Within r2SCAN+rVV10, Ni2CuAl4 in I4/mmm, no. 139 is found to have a volume of 13.2 Å³ per atom.

AlB2-type chromium diboride was studied in HSE06 hybrid DFT, where its transverse speed of sound in a polycrystal equals 6.451 km/s and its elastic Debye temperature equals 1057 K. Measurements on CrB2 (P6/mmm) find a Debye temperature of 690 K (calorimetric, corrected for antiferromagnetic magnon contribution, low-temperature heat capacity).

Ruddlesden-Popper Ba2ZrO4 in I4/mmm, no. 139 ([001]–[100] shear strain: +3%) was studied in vdW-DF2 (remark: doubtful), where its hole mass (harmonic mean over directions) equals 1.817 m_e.

Within r2SCAN+D3(BJ), C12H16CdN2O8 in C2/m, no. 12 is found to have a mean electron mass of 2.25 electron masses.